DFT results

optB88-vdW run on VIr2Rh (space group No. 123), +1% biaxial strain in the (110) plane finished: lowest zone-centre optic mode frequency (negative when imaginary) = 83.62 cm^-1
DFT-HSE06 run on In2Al2NAs3 (space group P3m1), on the lattice of In2Al2NP3 finished: lowest zone-centre optic mode frequency (negative when imaginary) = 34.83 cm^-1
rev-vdW-DF2 run on HfSSe (space group No. 156), -2.4% biaxial strain in the (0001) plane finished: lowest zone-centre optic mode frequency (negative when imaginary) = 24.13 cm^-1
DFT-PBEsol run on RbNaPtH2 (space group No. 160) finished: lowest zone-centre optic mode frequency (negative when imaginary) = 44.79 cm^-1, average electronic part of the relative permittivity = 3.928, directionally averaged long-wavelength refractive index = 1.982, birefringence Δn (n_e − n_o) = -0.283
SevenNet-l3i5 (machine-learned potential) run on HgSnSTe (space group C2/m), on the lattice of PbSnSTe finished: lowest zone-centre optic mode frequency (negative when imaginary) = -75.69 cm^-1
rVV10 run on ZrMo2O8 (space group No. 12), +2.25% shear strain between [100] and [010] finished: lowest zone-centre optic mode frequency (negative when imaginary) = 66.39 cm^-1
DFT-PBEsol run on ordered HfAs0.5P0.5 (space group No. 160) finished: lowest zone-centre optic mode frequency (negative when imaginary) = 125.2 cm^-1
r2SCAN+D3(BJ) run on Ga2Al4P5As (space group No. 156) finished: lowest zone-centre optic mode frequency (negative when imaginary) = 53.49 cm^-1, average electronic part of the relative permittivity = 8.127, directionally averaged long-wavelength refractive index = 2.851, birefringence Δn (n_e − n_o) = -0.006
DFT-r2SCAN run on Au3Al (space group No. 123) finished: lowest zone-centre optic mode frequency (negative when imaginary) = 31.78 cm^-1
DFT-PBEsol run on MgGa2S3Se (space group P1) finished: lowest zone-centre optic mode frequency (negative when imaginary) = 92.88 cm^-1, average electronic part of the relative permittivity = 5.788, directionally averaged long-wavelength refractive index = 2.406
DFT-r2SCAN run on Ti5Te (space group No. 12), on the lattice of Zr5Te finished: lowest zone-centre optic mode frequency (negative when imaginary) = 37.24 cm^-1
DFT-r2SCAN run on MoSi2-type Ti2Pd (space group I4/mmm) finished: lowest zone-centre optic mode frequency (negative when imaginary) = 152.0 cm^-1, ρ_ph(300 K) in the ab plane = 13.82 μΩ-cm, c-axis electron-phonon resistivity at 300 K = 20.00 μΩ-cm, EPC constant λ = 0.296, electron mean free path (EMFP) at 300 K = 7.827 nm
DFT-PBEsol run on AgLa2 (space group P4/mmm) finished: lowest zone-centre optic mode frequency (negative when imaginary) = 41.21 cm^-1
DFT (LDA) run on PF3 (space group No. 40), at 2 GPa finished: lowest zone-centre optic mode frequency (negative when imaginary) = 70.70 cm^-1
DFT-PBEsol run on Sn3Ge5 (space group P-4m2), -1.5% biaxial strain in the (110) plane finished: lowest zone-centre optic mode frequency (negative when imaginary) = 44.07 cm^-1
DFT-r2SCAN run on Hf2V2CN2 (space group No. 44) finished: lowest zone-centre optic mode frequency (negative when imaginary) = 121.5 cm^-1